Calculated properties

## Fe3Sn, thin film exposing the (10-10) face, around 9 Å in thickness
r2SCAN results
mean density of states in a window of roughly ±0.2 eV centred on E_F: 0.563 states/eV per atom
electron spin polarization in an energy window around E_F: -32.08 %
maximum spin magnetic moment on a single atom: 2.782 Bohr magnetons

## FePdPt3 in Cm
r2SCAN results
bulk modulus K: 230 GPa